First-principles data

compound & case & theory & remark & transition level above valence band of Si (+2/0) [eV] \\
\hline
P_Si–H complex near the Si(001)/SiO2 interface & in the silicon, 7.8 Å away from interface 1 & TASK & one site in one model; the passivant doesn't stay bonded at the defect; the same calculation in HSE06 missed its lab check & 0.06 \\